Simulation summary

We ran DFT-r2SCAN on the (101) Ga2Nb3 surface (space group No. 127) and found that its work function φ is 3.89 eV.
We ran r²SCAN, harmonic on Hf20Ag3BeSn12 (space group P-31m) and found that its frequency of the lowest-lying optic mode at the Brillouin-zone centre (r²SCAN, imaginary taken as negative) is 23 cm^-1, its highest zone-centre mode frequency from r²SCAN, neglecting LO–TO splitting is 516 cm^-1, its lowest wavenumber of the cell-doubling phonons calculated with r2SCAN (negative if imaginary) is -14 cm^-1, its softest unstable phonon frequency calculated with the r2SCAN functional (negative, or 0 if there is none) is -14 cm^-1 and its upper limit of the r2SCAN phonon spectrum is 516 cm^-1.